Cu₂InGaSe₂S₂ in Fmm2 was studied in r2SCAN+rVV10, where its enthalpy of formation equals -0.63 eV atom⁻¹.
Within RPA@r2SCAN, Ag₂Sb in Fm-3m is found to have an enthalpy of formation of 0.17 eV atom⁻¹.
AgGaSe₂ (AGSe) in P-4m2 was studied in RPA@r2SCAN, where its enthalpy of formation equals -0.51 eV atom⁻¹. As measured, AgGaSe2 (I-42d) has a formation enthalpy of -239.4 kJ/mol (298 K, EMF).
YGa₄AlP₆ in P3m1 was studied in PBEsol, where its enthalpy of formation equals -0.48 eV atom⁻¹.
Within SCAN, half-Heusler lanthanum platinum bismuthide is found to have an enthalpy of formation of -1.25 eV atom⁻¹.
Pd6AgAu3In2 in Cm was studied in PBEsol, where its enthalpy of formation equals -0.34 eV atom⁻¹.
Within r2SCAN, ZnCdPb₂P₃As in P1 is found to have an enthalpy of formation of -0.05 eV atom⁻¹.
GaPOTeSe₂ in P1 was studied in SevenNet-l3i5 (machine-learned potential), where its enthalpy of formation equals -0.60 eV atom⁻¹.
AgSn₃ in R-3m was studied in r2SCAN, where its enthalpy of formation equals 0.18 eV atom⁻¹.
Within SCAN, Sc₃Pt₂ in P-3m1 (remark: doubtful: it includes the strain energy of another functional's geometry) is found to have an enthalpy of formation of -1.32 eV atom⁻¹.
Within r2SCAN, MgAgP in P4/nmm is found to have an enthalpy of formation of -0.34 eV atom⁻¹.
Within HSE06, rock-salt ZrC in Fm-3m (remark: doubtful: it includes the strain energy of another functional's geometry) is found to have an enthalpy of formation of -1.01 eV atom⁻¹. When it is measured, the formation enthalpy is -201.1 kJ/mol (298 K).
AgInSiTe₄ in I-4 was studied in r2SCAN, where its enthalpy of formation equals -0.26 eV atom⁻¹.
CaAgGaAl₂ in I4mm was studied in SCAN+rVV10, where its enthalpy of formation equals -0.44 eV atom⁻¹.
SrGe₂Br₃Cl₃ in Cm was studied in SCAN+rVV10 (remark: doubtful: the cells may differ in a second way, such as a distortion that only some of them made, so their differences needn't come from the stated change), where its enthalpy of formation equals -1.43 eV atom⁻¹.
Cs4KClI4 in Immm was studied in SCAN+rVV10 (remark: doubtful: it includes the strain energy of another functional's geometry), where its enthalpy of formation equals -1.95 eV atom⁻¹.